DFT results

We ran HSE06 hybrid DFT on the (110) facet of cubic boron phosphide (12.8 Å film) and found that its IP is 5.98 eV.